When PbCN<sub>2</sub> (space group Pnma) is calculated with r2SCAN+rVV10 shifted to the HSE06 gap, the refractive index along the a axis at 589 nm is 2.97, the refractive index n along [010] at λ = 589 nm is 2.19 and the refractive index for 589 nm light polarised parallel to the c-axis is 2.34.
When Mo<sub>2</sub>VCrO<sub>6</sub> (space group R3) is calculated with r2SCAN+U shifted to the HSE06 gap, the refractive index for 589 nm light polarised normal to the c axis is 2.63 and the refractive index for 589 nm light polarised parallel to the c-axis is 3.00.
We ran r2SCAN+rVV10 shifted to the HSE06 gap on CaN2Br2 (space group C2/m) and found that its principal index of refraction at λ = 589 nm with vibration direction 31° from c is 1.61, its refractive index n along [010] at λ = 589 nm is 1.64 and its refractive index n at 21° from [100] (λ = 589 nm) is 1.69.
We ran r2SCAN+rVV10 shifted to the HSE06 gap on Al2P4S13 (space group P-1) and found that its refractive index n at 51° from [100] (λ = 589 nm) is 2.21, its principal index of refraction at λ = 589 nm with vibration direction 33° from c is 2.44 and its n (λ = 589 nm, E at 35° to b) is 2.45.
We ran r2SCAN+rVV10 shifted to the HSE06 gap on NpLiNa<sub>2</sub>I<sub>6</sub> (space group R3) and found that its refractive index for 589 nm light polarised normal to the c axis is 1.93 and its refractive index for 589 nm light polarised parallel to the c-axis is 1.96.
When NaTlPbCl6 (space group P-31c) is calculated with r2SCAN+rVV10 shifted to the HSE06 gap, the refractive index for 589 nm light polarised normal to the c axis is 2.02 and the refractive index for 589 nm light polarised parallel to the c-axis is 1.98.
When CuTmEuS<sub>3</sub> (space group Cmcm) is calculated with r2SCAN shifted to the HSE06 gap, the refractive index along the a axis at 589 nm is 2.46, the refractive index n along [010] at λ = 589 nm is 2.49 and the refractive index for 589 nm light polarised parallel to the c-axis is 2.52.
We ran r2SCAN shifted to the HSE06 gap on CeZnPO (space group R-3m) and found that its refractive index for 589 nm light polarised normal to the c axis is 3.74 and its refractive index for 589 nm light polarised parallel to the c-axis is 3.23.
We ran r2SCAN shifted to the HSE06 gap on PbThAs<sub>2</sub>O<sub>8</sub> (space group C2/m) and found that its refractive index n along [010] at λ = 589 nm is 1.83, its refractive index at 589 nm nearly parallel to a* is 1.86 and its principal index of refraction at λ = 589 nm with vibration direction 10° from c is 1.92.
When CeSrAs<sub>2</sub> (space group P6<sub>3</sub>/mmc) is calculated with r2SCAN+rVV10 shifted to the HSE06 gap, the refractive index for 589 nm light polarised normal to the c axis is 4.26 and the refractive index for 589 nm light polarised parallel to the c-axis is 3.53.
When Ca<sub>2</sub>SrPN (space group P4/mmm) is calculated with r2SCAN shifted to the HSE06 gap, the refractive index for 589 nm light polarised normal to the c axis is 2.93 and the refractive index for 589 nm light polarised parallel to the c-axis is 2.99.
We ran r2SCAN+rVV10 shifted to the HSE06 gap on CeCsS<sub>2</sub>Cl (space group P2<sub>1</sub>/m) and found that its principal index of refraction at λ = 589 nm with vibration direction 10° from c is 2.11, its refractive index n at 19° from [100] (λ = 589 nm) is 2.31 and its refractive index n along [010] at λ = 589 nm is 2.64.
We ran r2SCAN shifted to the HSE06 gap on TcLi<sub>2</sub>O<sub>3</sub> (space group C2/c) and found that its RI (λ = 589 nm, ⊥ ab plane) is 2.17, its refractive index along the a axis at 589 nm is 2.36 and its refractive index n along [010] at λ = 589 nm is 2.85.
When SmYNBr3 (space group C2/m) is calculated with r2SCAN+rVV10 shifted to the HSE06 gap, the refractive index n at 21° from [100] (λ = 589 nm) is 2.10, the refractive index n along [010] at λ = 589 nm is 2.14 and the principal index of refraction at λ = 589 nm with vibration direction 52° from c is 2.17.
When C<sub>14</sub>H<sub>26</sub>N<sub>2</sub>O<sub>10</sub> (space group P1) is calculated with r2SCAN+rVV10 shifted to the HSE06 gap, the n(589 nm, E nearly ⊥ ac) is 1.52, the refractive index at 589 nm nearly parallel to a* is 1.61 and the principal index of refraction at λ = 589 nm with vibration direction 4° from c is 1.65.
When UPbLiCl<sub>6</sub> (space group P-31c) is calculated with r2SCAN+U shifted to the HSE06 gap, the refractive index for 589 nm light polarised normal to the c axis is 1.98 and the refractive index for 589 nm light polarised parallel to the c-axis is 1.97.
We ran r2SCAN+rVV10 shifted to the HSE06 gap on PdNa<sub>2</sub>Cl<sub>6</sub> (space group R-3) and found that its refractive index for 589 nm light polarised normal to the c axis is 2.34 and its refractive index for 589 nm light polarised parallel to the c-axis is 2.37.
We ran r2SCAN shifted to the HSE06 gap on Al<sub>2</sub>Zn<sub>3</sub>S<sub>6</sub> (space group R3) and found that its refractive index for 589 nm light polarised normal to the c axis is 2.28 and its refractive index for 589 nm light polarised parallel to the c-axis is 2.30.
When C14H8O2N2Br2 (space group P-1) is calculated with r2SCAN+rVV10 shifted to the HSE06 gap, the refractive index n at 42° from [100] (λ = 589 nm) is 1.59, the n (λ = 589 nm, E at 39° to b) is 2.33 and the principal index of refraction at λ = 589 nm with vibration direction 24° from c is 3.44.
We ran r2SCAN+rVV10 shifted to the HSE06 gap on C<sub>20</sub>H<sub>16</sub>Cl<sub>6</sub>N<sub>4</sub>O<sub>4</sub> (space group P-1) and found that its refractive index n at 27° from [100] (λ = 589 nm) is 1.38, its principal index of refraction at λ = 589 nm with vibration direction 25° from c is 1.97 and its n (λ = 589 nm, E at 21° to b) is 2.54.
When Rh<sub>2</sub>PdK<sub>2</sub>O<sub>6</sub> (space group C2/m) is calculated with r2SCAN shifted to the HSE06 gap, the RI (λ = 589 nm, ⊥ ab plane) is 2.19, the refractive index n along [010] at λ = 589 nm is 3.10 and the refractive index along the a axis at 589 nm is 3.11.
We ran r2SCAN shifted to the HSE06 gap on Sr<sub>2</sub>KIO<sub>6</sub> (space group P2<sub>1</sub>/c) and found that its principal index of refraction at λ = 589 nm with vibration direction 22° from c is 1.76, its refractive index n along [010] at λ = 589 nm is 1.78 and its refractive index n at 12° from [100] (λ = 589 nm) is 1.78.
We ran r2SCAN+U shifted to the HSE06 gap on NaPbMoF6 (space group P-31c) and found that its refractive index for 589 nm light polarised normal to the c axis is 1.66 and its refractive index for 589 nm light polarised parallel to the c-axis is 1.65.
When CsSO<sub>3</sub>F (space group P2<sub>1</sub>/c) is calculated with r2SCAN shifted to the HSE06 gap, the refractive index n at 57° from [100] (λ = 589 nm) is 1.51, the refractive index n along [010] at λ = 589 nm is 1.53 and the principal index of refraction at λ = 589 nm with vibration direction 29° from c is 1.54. As measured, CsSO3F (phase not stated) has a refractive index of 1.4755 (at 589 nm, in the basal plane).